Calculated properties

According to r²SCAN, Li₃AlGeO₅ (C2/c, no. 15) has a total (electronic + ionic) dielectric constant of 23.
At the r2SCAN+D4 level, Te₂O₃F₂ (Pmn2₁, no. 31) shows a total (electronic + ionic) dielectric constant of 8.
At the r²SCAN level, Zn₄TeS₃ (I4̄2m, no. 121) shows a total (electronic + ionic) dielectric constant of 9.
At the r2SCAN+rVV10 level, Ba₄Sb₂O (I4mm, no. 107) shows a total (electronic + ionic) dielectric constant of 22.
At the r2SCAN+rVV10 level, BiSeBr (bismuth selenide bromide) (Pnma, no. 62) shows a total (electronic + ionic) dielectric constant of 33.
According to r2SCAN+rVV10, Pb(SCN)Cl (Pnma) has a total (electronic + ionic) dielectric constant of 24.
According to r2SCAN+rVV10, Li₂HgOBr₂ (Cmc2₁, no. 36) has a total (electronic + ionic) dielectric constant of 8.
At the r2SCAN+rVV10 level, RbGeI₃ (rubidium germanium triiodide) (Cc, no. 9) shows a total (electronic + ionic) dielectric constant of 12.